Computed values

Calculations on SiH₃N(CH₃)₂ adsorbed on the Si-terminated TaSi₂(10-12) surface precovered with 11.8 Si atoms/nm² (slab cell with a surface area of 1.53 nm²) with rev-vdW-DF2 yield a shortest bond from adsorbate N to surface Si of 1.99 Å, a C-N bond length within the adsorbate of 1.50 Å, a N-Si bond length within the adsorbate of 1.84 Å and a longest Si-H bond length within the adsorbate of 1.49 Å.
With rev-vdW-DF2, we obtain for an ordered monolayer of the carboxylic acid C13H23F3O2 (R-COOH → RCOO* + ½ H2, R = 12,12,12-trifluorododecyl) on bare Al(111) substrate (3.63 × 10¹⁴ molecules/cm², 1 per cell) (remark: this kind of calculation missed its lab check; such changes were mostly too negative; a thicker slab binds a little more weakly) a change in work function on coating of -0.36 eV.
Calculations on HCO* dissociation to CO* + H* on the Ti₅Si₃(0001) surface exposing both Si and Ti with optB88-vdW//rev-vdW-DF2 (remark: not checked against measurements; the program warned about an electronic state) yield a reaction energy (each species adsorbed separately) of -0.53 eV.
Calculations on a Ni dopant on a B site (NiB) in BN (boron nitride) in No. 216 (charge 0, spin 3/2, about Td symmetry, nucleus: B with 4 N at 1.55 to 1.56 Å, 5.12 Å from the atom with the most spin, mean of 12 alike) with PBEsol on HSE06 geometries yield an isotropic ¹¹B hyperfine coupling a of 0.28 MHz, an axial ¹¹B hyperfine coupling b (A∥ = a + 2b) of 0.23 MHz, a quadrupole coupling eQVzz/h of ¹¹B of 0.08 MHz and a net spin on the atom (in its Voronoi cell) of 0.002 electrons.
With r²SCAN with half a core hole, we obtain for an O atom (neighbours Ga at 2.07 Å (which has 6 O), In at 2.11 Å (6 O), In at 2.14 Å (6 O), In at 2.42 Å (7 O); 3.67 Å from the defect) at an O vacancy (charge +2; the missing O was bonded to 2 In and 2 Ga; nearest metals In at 1.8 Å, Ga at 2.1 Å, In at 2.2 Å, Ga at 2.6 Å and Ga at 3.4 Å) in amorphous In-Ga oxide (In:Ga = 2:1) (1 eV broadening, energy scale calibrated to ZnO's measured peak) (remark: such values missed their lab check; a learned potential made the glass; includes a lasting rearrangement of the glass) an onset of the O K-edge absorption (where the cross-section reaches 0.25 Mb) of 531.67 eV, a centroid of the O K-edge absorption (over 528 to 548 eV) of 538.52 eV, a peak energy of the O K-edge absorption (1st of 2 peaks) of 534.0 eV and a peak energy of the O K-edge absorption (2nd of 2 peaks) of 538.2 eV.
With PBEsol (partly with r²SCAN force constants) + T-matrix and Boltzmann transport, we obtain for a W dopant on a Ge site (WGe) in zinc-blende Ge₀.₅Si₀.₅ (modeled as ordered, q = -2 defects at 1E20/cm³, no phonon scattering by electrons or holes) (remark: the same calculation in r2SCAN missed its lab check on dopants that give free carriers; from a small supercell, whose images affect the defect strongly; the real, disordered material conducts heat much less well) a mean phonon-defect scattering rate (0.5 THz) of 0.063 ns⁻¹, a mean phonon-defect scattering rate (1 THz) of 1.2 ns⁻¹, a mean phonon-defect scattering rate (1.5 THz) of 12 ns⁻¹, a mean phonon-defect scattering rate (2 THz) of 180 ns⁻¹, a mean phonon-defect scattering rate (3 THz) of 91 ns⁻¹ and a mean phonon-defect scattering rate (4 THz) of 74 ns⁻¹.
Calculations on Al_Si near the interface of the SiO₂-capped polar faces of Al₀.₂₅Ga₀.₇₅N (interface 2 between Al₀.₂₅Ga₀.₇₅N (N face, (000-1)) and amorphous SiO₂, 1.9 Å into the SiO₂, mixed site with 1 N and 3 O neighbours) with HISS (remark: one site in one model; shallow levels aren't counted; includes a wider rearrangement of the stack) yield a stable charge with the Fermi level at the VBM of Al0.25Ga0.75N of 1 e and a stable charge with the Fermi level at the CBM of Al0.25Ga0.75N of -1 e.
With PBEsol, we obtain for Ni in Fm-3m (in tension along [211], other stresses relaxed) (remark: not checked against measurements; approximate; only a few wavevectors were tested) a true stress at the first instability (an elastic one) of 20.6 GPa and an engineering tensile strain at the first instability of 9.8 %.
Calculations on the reaction AsH2* + H* → AsH* + H2(g) (elimination from an adsorbed fragment; the group's H leaves with the other site's H) at two bonded surface atoms (Ga-AsH2 and Sb-H) on otherwise uncovered (110) surface of GaSb (in-plane supercell area 1.58 nm²) with r²SCAN+rVV10 yield a zero-point correction to the activation barrier of -0.05 eV.
With HSE06, we obtain for an O interstitial near where Al₂SiO₅ meets the (0001) face of GaN (1.3 Å into the GaN from interface 2, the N face, (000-1), of GaN against Al2SiO5, bonded to 4 Ga at charge +2, bonded to 3 Ga at charge -2) (remark: one site in one model; a metastable level; includes a wider rearrangement of the stack; this method missed its lab check) a transition level above valence band of GaN (0/-1) of 2.79 eV, a transition level below conduction band of GaN (0/-1) of 0.42 eV, a transition level above valence band of amorphous Al2SiO5 (0/-1) of 3.74 eV, a transition level below conduction band of amorphous Al2SiO5 (0/-1) of 1.98 eV, a transition level above valence band of GaN (-1/-2) of 2.40 eV and a transition level below conduction band of GaN (-1/-2) of 0.81 eV.
With PW6B95-D3(BJ)//ωB97X-D3(BJ), we obtain for the protonolysis reaction Nb(NH₂)₂Cl₃(g) + NH₃(g) → Nb(NH₂)₃Cl₂(g) + HCl(g) (remark: the same calculation in ωB97M-V missed its lab check on transition metals' reaction enthalpies) a reaction enthalpy at 298 K of 65.3 kJ/mol.
Calculations on SiH₃N(CH₃)₂(a) → SiH₂N(CH₃)₂(a) + H(a) on Si-terminated C54-TiSi₂(111) with 8.8 atoms/nm² of predeposited Si (slab cell with a surface area of 1.36 nm²) with harmonic transition-state theory on r²SCAN+rVV10//rev-vdW-DF2 (remark: the same calculation in rev-vdW-DF2 missed its lab check on clean surfaces' barriers) yield a log10 of the forward rate constant in s⁻¹ (200 °C) of 5.3, a log10 of the forward rate constant in s⁻¹ (300 °C) of 6.4, a log10 of the forward rate constant in s⁻¹ (400 °C) of 7.2, a log10 of the backward rate constant in s⁻¹ (300 °C, per site at unit coverages) of 2.6 and a log10 of the reaction probability per collision from the gas (300 °C) of -3.4.
With PBEsol, we obtain for the band of the C-H stretch of CH3 bonded to N (the lower in wavenumber of 2 such; 4 modes per cell) at the reacting site after the step O-SiMe3* + Sn(NMe2)4 → O-Sn(NMe2)3* + SiMe3(NMe2) (earlier: SiMe3(NMe2) binds at O-H and loses NMe2 as HNMe2) on α-cristobalite SiO2(101) with 4.9 single silanols per nm² (1.6 nm² cell) (remark: the product may have lower forms) a mean length of the stretching bonds of 1.111 Å.
With r²SCAN+rVV10, we obtain for a shorted capacitor of polar (Pca21) Hf0.5Zr0.5O2 (001) between Si-ended CoSi2(001) electrodes (8 cation planes thick, ordered alloy, fluorite-type CoSi2 strained to fit the film, abrupt single-domain model, polarization counted from cubic fluorite, with 1/2 O added and 1/2 H added for each outermost cation at its top interface, polarized toward the top interface, at the interface that the polarization points away from) (remark: not checked against measurements; the electrode is strained by up to 5.1%; an electrode reconstructed) a distance from the film's outermost cations to the electrode's first plane of 2.80 Å, a buckling of the electrode's first plane of 0.12 Å, a Bader charge of the nearer half of the electrode of 3.85 e/nm², a mean Bader charge of the film's outermost O of -1.50 e and a greatest height of the film's O beyond its outermost cations of 1.18 Å.
Calculations on the gas-phase abstraction Mo((CH3)3CN)2Cl2 + H → Mo((CH3)3CN)2Cl + HCl with transition-state theory with Eckart tunneling on ωB97M-V//ωB97X-D3(BJ) (remark: not checked against measurements; overstated, as the saddle lies below the reactants) yield a log10 of the rate constant in cm³ molecule⁻¹ s⁻¹ (100 °C, high-pressure limit) of -9.6, a log10 of the rate constant in cm³ molecule⁻¹ s⁻¹ (200 °C, high-pressure limit) of -9.9, a log10 of the rate constant in cm³ molecule⁻¹ s⁻¹ (300 °C, high-pressure limit) of -10.0 and a log10 of the rate constant in cm³ molecule⁻¹ s⁻¹ (400 °C, high-pressure limit) of -10.1.
With r²SCAN with HSE06 band edges, we obtain for Sb on In's site in InAlP2 in P-4m2 a zero phonon line (hole capture at charge 0) of 1.34 eV, a relaxation energy (hole capture at charge 0) of 0.23 eV, a mean phonon energy (hole capture at charge 0) of 36 meV, a lower bound on the Huang Rhys factor (hole capture at charge 0) of 6.3, a classical barrier to nonradiative capture (hole capture at charge 0) of 1.36 eV and an emission width at 300 K (hole capture at charge 0) of 0.27 eV.
With rev-vdW-DF2, we obtain for NH₃ adsorbed on the (100) facet of NiAl with Al as the terminating layer (remark: this method missed its lab check) an adsorption energy (negative if bound) of -1.30 eV.
With G0W0@ωB97X-D3(BJ)//ωB97X-D3(BJ), we obtain for gaseous ScCp2(SiH3) (name: bis(cyclopentadienyl)(silyl)scandium) (remark: not checked against measurements) a binding energy of occupied level 7 (counted from the highest, with levels of like energy grouped) of 13.0 eV, a binding energy of occupied level 8 (counted from the highest, with levels of like energy grouped) of 13.4 eV, a binding energy of occupied level 9 (counted from the highest, with levels of like energy grouped) of 13.8 eV, a binding energy of occupied level 10 (counted from the highest, with levels of like energy grouped) of 14.0 eV, a binding energy of occupied level 11 (counted from the highest, with levels of like energy grouped) of 16.2 eV and a binding energy of occupied level 12 (counted from the highest, with levels of like energy grouped) of 17.7 eV.
With r²SCAN with half a core hole, we obtain for an O atom (neighbours Ga at 1.88 Å (which has 4 O), Ga at 1.91 Å (4 O), Zn at 2.06 Å (4 O), Zn at 2.40 Å (4 O); 2.29 Å from the defect) at an O vacancy (charge 0; the missing O was bonded to 1 In, 1 Ga and 1 Zn; nearest metals Zn at 2.2 Å, In at 2.2 Å, Ga at 2.6 Å, Zn at 3.2 Å and Zn at 3.3 Å) in amorphous InGaZnO₄ with a low mass density of 5.53 g cm⁻³ (remark: such values missed their lab check; a learned potential made the glass; it may ionize in a larger cell) a shift of the onset of the O K-edge absorption (relative to the same atom without the defect) of -0.05 eV and a shift of the centroid of the O K-edge absorption (relative to the same atom without the defect) of -0.41 eV.
With r²SCAN-D4/SMD//B3LYP-D4, we obtain for the aqueous oxidation of the Si-Si bond of Si(SiH3)F2-SiH3 (a cluster model of silicon) by H2O2 (no further explicit waters, etchant at 1 mol/L, one-step oxidation) (remark: this method missed its lab check) a Gibbs energy of the reactant complex relative to the separated reactants (25 °C) of 23.6 kJ/mol and a Gibbs energy of the product complex relative to the separated reactants (25 °C) of -525.2 kJ/mol.
Calculations on the ligand transfer F* + SnCl4 → Cl* + SnFCl3, which hands Cl to a top Zr atom (originally bonded to 5 F and 3 O) on fluorine-terminated m-ZrO₂(-111) with a F surface density of 18.0 nm⁻² (1.33 nm² slab cell) with RPBE//r²SCAN+rVV10 (remark: not checked against measurements; the ligand ends on another atom; the starting site has a lower form; the surface is metastable, as it has a lower form) yield a reaction energy (from the most strongly bound state found to the separated products) of -0.37 eV.
With DD-r²SCAN, we obtain for a Mg–Y defect pair (MgAl–YAl) in wurtzite aluminium nitride in No. 186 (lowest-energy configuration for each charge state) (remark: not checked against measurements) a lowest principal value of the elastic dipole (positive if it expands the crystal) (charge +1, Fermi level at the valence band top) of 20.9 eV, a middle principal value of the elastic dipole (positive if it expands the crystal) (charge +1, Fermi level at the valence band top) of 23.3 eV and a highest principal value of the elastic dipole (positive if it expands the crystal) (charge +1, Fermi level at the valence band top) of 25.4 eV.
With rev-vdW-DF2, we obtain for subsurface N interstitial in Cu(110) (1.8 N/nm², most stable site at depth ≤ 2.15 Å) (remark: a host atom moved far off its site) a largest displacement of a host atom of 1.23 Å and a strain energy of the host lattice of 0.78 eV.
Calculations on a Li–Li defect pair (LiZn–LiZn) in zinc-blende ZnSe (q = 0) with r2SCAN (remark: such values missed their lab check, which had only other elements) yield an initial-state Zn 2p binding-energy shift from the perfect crystal (one atom 5.0 Å from the defect's centre) of -0.18 eV, an initial-state Zn 2p binding-energy shift from the perfect crystal (one atom 5.1 Å from the defect's centre) of -0.18 eV, an initial-state Zn 2p binding-energy shift from the perfect crystal (mean over 2 atoms 5.2 Å from the defect's centre) of -0.06 eV, an initial-state Zn 2p binding-energy shift from the perfect crystal (one atom 5.9 Å from the defect's centre) of -0.14 eV and an initial-state Zn 2p binding-energy shift from the perfect crystal (one atom 6.5 Å from the defect's centre) of 0.63 eV.